Computed values

According to r2SCAN, the O–W antisite pair in tungsten trioxide (WO₃) (space group P-42₁m, No. 113) (charge: 0) (remark: ends as another defect, in which an exchanged atom lies far from the site that it was given) has a swap energy ΔE_swap for two nearby atoms of 9.76 eV.
At the r²SCAN with HSE06 band edges level, the Cu self-interstitial in sulvanite Cu₃VS₄ (space group P-43m, No. 215) (growth conditions giving the lowest defect formation energy) shows a defect formation energy E^f for a mid-gap Fermi level of 0.74 eV.
At the HSE06 level, the (100) surface of cobalt hydroxychloride (Co₂(OH)₃Cl) (space group C2/m, No. 12) (terminated by Cl over OH, from the bulk band edges) shows a conduction band minimum below the vacuum level of 2.3 eV.
At the PBE0 level, substitutional Ti on the Hf site paired with an interstitial H atom in ordered Hf₀.₅Zr₀.₅O₂ (space group Pc, No. 7) (chemically ordered alloy) shows a binding energy (Ti_Hf⁺¹ + Hᵢ⁺¹ -> (Ti_Hf-Hᵢ)⁺², positive means attraction) of 0.14 eV, a binding energy (Ti_Hf⁰ + Hᵢ⁺¹ -> (Ti_Hf-Hᵢ)⁺¹, positive means attraction) of 0.15 eV, a binding energy (Ti_Hf⁻¹ + Hᵢ⁺¹ -> (Ti_Hf-Hᵢ)⁰, positive means attraction) of 0.50 eV, a binding energy (Ti_Hf⁻¹ + Hᵢ⁻¹ -> (Ti_Hf-Hᵢ)⁻², positive means attraction) of 0.01 eV and a binding energy (Ti_Hf⁻² + Hᵢ⁻¹ -> (Ti_Hf-Hᵢ)⁻³, positive means attraction) of -0.01 eV.
At the r²SCAN with HSE06 band edges level, Na vacancy in Na6MgS4 (space group P63mc) (site 6c at 0.47 0.53 0.33, in the growth that favours it most) (remark: further charges may be stable) shows a defect formation energy at the valence band maximum (q = 0) of 0.97 eV and a defect formation energy at the valence band maximum (q = -1) of 2.06 eV.
According to r2SCAN, CsKMo₃O₁₀(011) surface (space group P-1, No. 2) (terminated by O over O and CsO) has a change in distance of the outermost O atoms from the slab midplane on relaxation of -0.05 Å.
According to HSE06, the (110) surface of barium phosphide (Ba₃P₂) (space group I-42d, No. 122) (terminated by a half layer of P over Ba, from the bulk band edges) has an ionization potential (IP) of 3.2 eV.
At the r²SCAN with HSE06 band edges level, interstitial N in MgCN2 (space group R-3m) shows a (+1/0) thermodynamic transition level above the valence band edge of 0.32 eV, a (+1/0) thermodynamic transition level below the conduction band edge of 4.76 eV, a (0/-1) thermodynamic transition level above the valence band edge of 2.46 eV, a (0/-1) thermodynamic transition level below the conduction band edge of 2.63 eV, a (-1/-3) thermodynamic transition level above the valence band edge of 3.99 eV and a (-1/-3) thermodynamic transition level below the conduction band edge of 1.10 eV.
According to r²SCAN+rVV10 with HSE06 band edges, antisite Te on the Se sublattice in ordered Mg₀.₅Cd₀.₅Te₀.₂₅Se₀.₇₅ (space group C2, No. 5) (Wyck. 4c, x/a = 0.25, y/b = 0.24, z/c = 0.26) has an unpaired-spin count for q = +1 of 1 and an unpaired-spin count for q = 0 of 0.00.
According to r²SCAN+U+rVV10, CrIrBr6 (space group C2) has a calculated monolayer band gap of 1.62 eV, a calculated lowest spin-allowed direct gap of the isolated layer of 1.65 eV and a calculated energy gap of an isolated layer including spin–orbit effects of 1.41 eV.
At the r2SCAN level, a neutral Y vacancy defect in Y₅TiN₆ (space group C2/m, No. 12) (at (0, 0.34, 0), Wyckoff 4g, in the Y-rich regime) shows an unrelaxed defect formation energy of 6.58 eV and a Δμ_tot of 0.0 Bohr magnetons.
According to r²SCAN+rVV10, the (011) surface of anorpiment (As2S3) (space group P-1) (ending in S over S, As, As and S) has a change in distance of the outermost S atoms from the slab midplane on relaxation of -0.92 Å.
At the r2SCAN level, the (0001) surface of Y2(SO4)3 (space group R-3c) (ending in Y over 3 O, from the bulk band edges) shows an ionization potential (IP) of 7.5 eV.
According to HSE06, In on Ba's site in BaIn2O4 (space group P21/m) (remark: further charges may be stable) has a (+1/-1) thermodynamic transition level above the valence band edge of 2.61 eV and a (+1/-1) thermodynamic transition level below the conduction band edge of 1.09 eV.
According to HSE06, substitutional Ni on the Cu site in Cu₂CdGeSe₂S₂ (space group Fmm2, No. 42) has a (+1/0) thermodynamic transition level above the valence band edge of 0.51 eV and a (+1/0) thermodynamic transition level below the conduction band edge of 0.71 eV.
According to PBE0, substitutional Al on the Si site paired with substitutional O on the N site in beta-silicon nitride (space group P6₃/m, No. 176) (remark: the host may rearrange around Al_Si–O_N(-2)) has a (0/-2) thermodynamic transition level above the valence band edge of 5.12 eV.